DFT results

According to DFT (LDA), monoclinic Ga3P2As (010) (space group Cm) (5.8 Å slab) has a calculated E_gap of 0.30 eV. According to DFT-PBEsol, the (010) surface of InGaN2 (space group Pmc21) (5.9 Å film) (remark: doubtful: it includes the strain energy of another functional's geometry) has a surface formation energy of 1.40 J m-2.